DFT results

formula  system  theory  remark  free-surface segregation energy from a substitutional site in bulk Cu (negative if bound) (solute left where the cleavage finds it) [eV]
titanium at the asymmetric Σ9 (111)/(-1-15)[1-10] tilt boundary in face-centered cubic copper  1 solute atom per 1.00 nm²  r²SCAN  not checked against measurements  0.24